Calculated properties

crystal; symmetry; system; functional; remark; net magnetic moment μ [Bohr magnetons per atom]
MnPd4Cu4 intermetallic; -; (110)-oriented slab, approximately 11 Å thick, indexed in the unit cell of the ordered structure; hybrid DFT (HSE06); -; 0.52
Fe3Ga2; R-3m; (11-20) surface, 8.1 Å film; vdW-DF-cx; -; 1.33
Nb5Fe intermetallic; P4/mmm, no. 123; -; DFT-PBEsol; doubtful; 0.06
MnAl4 intermetallic; -; (110)-oriented slab, approx. thickness: 9 Å, orientation: {210} (parent cubic basis), substitution: Tl for outermost Al; optPBE-vdW; -; 0.30
NbFeSe2 (niobium iron selenide); P21/c, no. 14; isolated sheet, layer count 2; HSE06+D3(BJ); -; 0.49
Ta6Cr5Mn; Immm; (001) surface, 6.5 Å film; r²SCAN+rVV10; -; 0.84
NpAu2Si2 (neptunium gold silicide); I4/mmm, no. 139; -; hybrid DFT (HSE06); -; 0.80
NiCu; C2/m; -; DFT-PBEsol; -; 0.10
Fe7InC2 (iron indium carbide); Fm-3m, no. 225; -; hybrid DFT (HSE06); -; 1.99
NdRh2Ge2; I4/mmm; (100) surface, 8.2 Å film; DFT-PBEsol; -; 0.70
FeW3 intermetallic; Fm-3m, no. 225; (110) surface plane, 8.7 Å slab; r²SCAN+rVV10; -; 0.52
Ba2MnCrP4O14; P1, no. 1; -; DFT (r2SCAN); -; 0.41
Co3AlCu3 intermetallic; Cm, no. 8; -; DFT (LDA); -; 0.65
CaMnOS; Cmc21, no. 36; (100) surface plane, 3.7 Å slab; r²SCAN+rVV10; not the ground state; 1.25
Hf2Co6B (hafnium cobalt boride); Fm-3m, no. 225; -; DFT-PBEsol; -; 0.22
Ni8Al intermetallic; I4/mmm, no. 139; (001) surface plane, 7.0 Å slab; DFT (r2SCAN); -; 0.48
U4ReOsAl6 intermetallic; P-3m1, no. 164; -; DFT-PBEsol; doubtful: the cells may differ in a second way, such as a distortion that only some of them made, so their differences needn't come from the stated change; 0.68
Sc4Mn4SiGe3; Pm, no. 6; -; hybrid DFT (HSE06); not the ground state; 1.30
Co2Ni3 intermetallic; I4/mmm, no. 139; (110) surface plane, 5.2 Å slab; WC; -; 1.17
Co6Fe3AlIn2 intermetallic; Immm, no. 71; -; DFT-PBEsol; -; 1.26
RhPd3 intermetallic; I4/mmm, no. 139; (100) surface plane, 5.8 Å slab; HSE12s; -; 0.72
Pt4NiAg; P4/mmm; -; BEEF-vdW; -; 0.26
ZrVS2Se2; P2/m, no. 10; isolated sheet, layer number N = 1; r²SCAN+D3(BJ)+SOC; -; 0.18
CsYMnBr6; P312; (11-20) surface, 7.0 Å film; hybrid DFT (HSE06); -; 0.56
CoCu6Al intermetallic; R-3m, no. 166; -; hybrid DFT (HSE06); -; 0.25
Co3PtPd2 intermetallic; -; (100)-oriented slab, ~11 Å thick, indexed on the ordered crystal's axes, outermost Pd replaced by Ir; hybrid DFT (HSE06); -; 1.34
CsCl-type ErZn; -; -; BEEF-vdW; -; 1.19
LaCrOSe2; C2/m, no. 12; (010) surface plane, 3.9 Å slab; DFT (r2SCAN); -; 0.60
Ba2RhNi intermetallic; R3m, no. 160; (11-20) surface plane, 8.5 Å slab; BEEF-vdW; -; 0.17
Np2Pt2In intermetallic; P4/mbm, no. 127; (100) surface plane, 3.8 Å slab; DFT (r2SCAN); -; 1.70
Zr2Ge; -; (100) film, about 10 Å thick, with Ti for the outermost Zr; HISS; -; 0.40
CoPt2Cu4 intermetallic; Immm, no. 71; (100) surface plane, 6.7 Å slab; r²SCAN+rVV10; -; 0.33